First-principles data

formula & space group & system & method & result \\
\hline
MgAg3 & P63/mmc & (0001) face, 7.1 Å thick film & DFT (PBEsol) & vacuum work function 4.35 eV \\
HfZr4Zn & P4/mmm & (110) face, 4.4 Å thick film & HSE06 hybrid DFT & computed energy gap 0.00 eV \\
Na3GaH6 & Fm-3m & - & PBEsol+D3(BJ) & formation energy -0.07 eV/atom \\
Ti2RhNiSb2 & R3m & neutral Ti vacancy (V_Ti) (10-fold site), vs. pure elements, 24 atoms/cell & r2SCAN meta-GGA & formation energy -0.35 eV \\
HfZr2NbN4 & R-3m & - & r2SCAN meta-GGA & cell length a 3.206 Å; unit-cell edge length c 31.26 Å \\
RhPt2Zn & - & slab cut parallel to the (100) plane, approximately 8 Å in thickness, {110}-oriented in the parent tetragonal frame, nickel in place of the outermost platinum & DFT (PBEsol) & vacuum work function 4.74 eV \\
InGa2Sb3 & Cmc21 & (110) surface, 13.0 Å film & vdW-DF-cx & CBM depth below vacuum 3.74 eV \\
YSn2 & Fddd & - & PET-OMAD-S (machine-learned potential) & volume per atom 27.5 Å³ per atom \\